Computed values

SnGeSSe (Pmn21) | rev-vdW-DF2 | lattice constant a 3.943 Å | lattice constant b 11.16 Å | lattice constant c 4.357 Å | density 5.236 g/cm³ | mean distance to the nearest neighbour 2.617 Å
Zn3Ag3Ge2 (Pmm2), +0.8% (001) biaxial strain | r2SCAN | lattice constant a 4.639 Å | lattice constant b 5.835 Å | lattice constant c 4.912 Å | density 8.305 g/cm³ | mean distance to the nearest neighbour 2.778 Å | shortest distance from Zn to its first shell of neighbours 2.766 Å
ordered Al0.625In0.125Ga0.25Sb0.25As0.75 (Pm), -1% axial strain in the [010] direction | PBEsol | lattice constant a 5.856 Å | lattice constant b 4.098 Å | lattice constant c 16.56 Å | density 4.521 g/cm³ | mean distance to the nearest neighbour 2.491 Å | shortest distance from In to its first shell of neighbours 2.596 Å
NiAs-type AlAs (P63/mmc) | PBE | lattice constant a 3.793 Å | lattice constant c 5.980 Å | density 4.542 g/cm³ | mean distance to the nearest neighbour 2.652 Å | shortest distance from Al to another atom 2.652 Å; vs experiment: AlAs (F-43m): density 3.79 g/cm³ (298 K)